Calculated properties

Ni6BP2 [P-62m]; r2SCAN; formation enthalpy: -0.47 eV/atom
Cu2Te3 [R-3m]; r²SCAN+rVV10; formation enthalpy: 0.01 eV/atom
C24H38N6O4P2PdS4 [P-1]; r²SCAN+rVV10; formation enthalpy: -0.24 eV/atom
K3ReO5 [P3_121]; r2SCAN; formation enthalpy: -1.99 eV/atom
Rb3Hg2MnCl9 [P-3m1]; r²SCAN+U+rVV10; formation enthalpy: -1.55 eV/atom
Y2SeS [R3m]; r2SCAN; formation enthalpy: -2.15 eV/atom
C12H6O4S4 [P2_1/c]; r²SCAN+rVV10; formation enthalpy: -0.09 eV/atom
La2IrPd3Sb4 [P-4m2]; r2SCAN; formation enthalpy: -0.87 eV/atom